Computed values

| compound | symmetry | system | theory | remark | orbital magnetoresistance with the field perpendicular to the current (three-axis average, field × mean free path = 100 T nm) [%] | orbital magnetoresistance with the field perpendicular to the current (three-axis average, field × mean free path = 1000 T nm) [%] | relative resistivity change from orbital motion in a longitudinal magnetic field, averaged over three axes at Bℓ = 100 T nm [%] | relative resistivity change from orbital motion in a longitudinal magnetic field, averaged over three axes at Bℓ = 1000 T nm [%] |
|---|---|---|---|---|---|---|---|---|
| LaAg3Al2 | P6/mmm | r2SCAN structure | r²SCAN+SOC + Boltzmann transport with a constant mean free path | not checked against measurements | 1.8 | 50 | 0.83 | 18 |
| LuRhSn | P-62m | r2SCAN structure | r²SCAN+SOC + Boltzmann transport with a constant mean free path | not checked against measurements | 1.0 | 27 | 0.38 | 8.6 |
| pyrite-type palladium diantimonide | - | r2SCAN structure | HSE06 + Boltzmann transport with a constant mean free path | not checked against measurements | 3.8 | 120 | 0.90 | 10 |
| antiperovskite Sc3AlC | Pm-3m | r2SCAN structure | PBEsol + Boltzmann transport with a constant mean free path | not checked against measurements; its Fermi surface is small, so slight doping could change this greatly | 5.2 | 160 | 0.97 | 8.6 |
| D0c Pt3Al | - | r2SCAN structure | r²SCAN+SOC + Boltzmann transport with a constant mean free path | not checked against measurements; the lattice has imaginary phonons at 295 K in one or more functionals | 0.80 | 28 | 0.48 | 16 |
| SrBi3 | Pm-3m | r2SCAN structure | LAK + Boltzmann transport with a constant mean free path | not checked against measurements; without dispersion, so weakly bound layers or chains may lie too far apart | 1.7 | 41 | 0.73 | 12 |
| Zr5Sn3N | P63/mcm | r2SCAN structure | LAK + Boltzmann transport with a constant mean free path | not checked against measurements | 4.3 | 110 | 1.7 | 23 |
| TiGeSb | P4/nmm | r2SCAN structure | HSE06 + Boltzmann transport with a constant mean free path | not checked against measurements | 1.0 | 38 | 0.48 | 14 |
| Pd5AgP | P4/mmm | r2SCAN structure | LAK + Boltzmann transport with a constant mean free path | not checked against measurements | 1.3 | 52 | 0.31 | 7.3 |
| Zr5CdPb3 | P63/mcm | r2SCAN structure | LAK + Boltzmann transport with a constant mean free path | not checked against measurements | 2.9 | 77 | 1.7 | 28 |
| TiSnSb | Fddd | r2SCAN structure, axes a < b < c | PBEsol + Boltzmann transport with a constant mean free path | not checked against measurements | 2.3 | 50 | 1.0 | 19 |
| TlCu2Te2 | I4/mmm | r2SCAN structure | r²SCAN+SOC + Boltzmann transport with a constant mean free path | not checked against measurements | 0.97 | 42 | 0.65 | 22 |
| Al3Ir | P6_3/mmc | r2SCAN structure | LAK + Boltzmann transport with a constant mean free path | not checked against measurements | 0.40 | 24 | 0.081 | 2.9 |
| theta-CuGa2 | P4/mmm | r2SCAN structure | r²SCAN+SOC + Boltzmann transport with a constant mean free path | not checked against measurements | 0.83 | 32 | 0.31 | 11 |
| Pd7Se2 | P21/c | r2SCAN structure, axes b < a < c | PBEsol + Boltzmann transport with a constant mean free path | not checked against measurements | 3.9 | 81 | 2.4 | 40 |
| Mo3Te4 | R-3 | r2SCAN structure | PBEsol + Boltzmann transport with a constant mean free path | not checked against measurements | 5.5 | 120 | 2.9 | 43 |
| gallium | Cmcm | r2SCAN structure, axes a < c < b | LAK + Boltzmann transport with a constant mean free path | not checked against measurements; the lattice has imaginary phonons at 295 K in one or more functionals | 0.78 | 24 | 0.32 | 9.2 |
| Ta3AlC2 | P63/mmc | r2SCAN structure | r²SCAN + Boltzmann transport with a constant mean free path | not checked against measurements | 7.4 | 250 | 2.0 | 18 |
| CoIn3 | P42/mnm | r2SCAN structure | r²SCAN + Boltzmann transport with a constant mean free path | not checked against measurements | 2.6 | 80 | 1.8 | 42 |
| Sc9Ni5Ge8 | Immm | r2SCAN structure, axes a < b < c | LAK + Boltzmann transport with a constant mean free path | not checked against measurements | 2.2 | 63 | 0.96 | 20 |
| Zr2Sb | I4/mmm | r2SCAN structure | r²SCAN + Boltzmann transport with a constant mean free path | not checked against measurements | 2.3 | 60 | 1.1 | 20 |
| dizirconium silicide | I4/mcm | r2SCAN structure | r²SCAN + Boltzmann transport with a constant mean free path | not checked against measurements | 2.1 | 64 | 0.82 | 13 |
| Heusler Ni2CuSn | - | r2SCAN structure | r²SCAN+SOC + Boltzmann transport with a constant mean free path | not checked against measurements; the lattice has imaginary phonons at 295 K in one or more functionals | 0.56 | 16 | 0.14 | 4.6 |
| YNi3Ga2 | P6/mmm | r2SCAN structure | r²SCAN + Boltzmann transport with a constant mean free path | not checked against measurements | 3.3 | 91 | 1.7 | 32 |
| YCd3 | Fm-3m | r2SCAN structure | HSE06 + Boltzmann transport with a constant mean free path | not checked against measurements | 0.33 | 12 | 0.37 | 12 |
| YNiGe3 | Cmmm | r2SCAN structure, axes a < c < b | r²SCAN + Boltzmann transport with a constant mean free path | not checked against measurements | 2.4 | 63 | 0.93 | 17 |
| Pd5InP | P4/mmm | r2SCAN structure | PBEsol + Boltzmann transport with a constant mean free path | not checked against measurements | 1.0 | 41 | 0.22 | 9.4 |
| LaSn2 | Cmmm | r2SCAN structure, axes a < c < b | LAK + Boltzmann transport with a constant mean free path | not checked against measurements | 2.7 | 52 | 1.3 | 16 |
| Na2Li5Sn4 | R-3m | r2SCAN structure | HSE06 + Boltzmann transport with a constant mean free path | not checked against measurements | 2.9 | 120 | 1.1 | 39 |
| ZrCo2Si2 | I4/mmm | r2SCAN structure | r²SCAN + Boltzmann transport with a constant mean free path | not checked against measurements | 0.83 | 29 | 0.32 | 8.5 |
| Pd2B | Pnnm | r2SCAN structure, axes c < a < b | r²SCAN+SOC + Boltzmann transport with a constant mean free path | not checked against measurements | 0.68 | 20 | 0.15 | 5.6 |
| hafnium diarsenide | Pnma | r2SCAN structure, axes b < a < c | LAK + Boltzmann transport with a constant mean free path | not checked against measurements | 3.5 | 100 | 1.5 | 17 |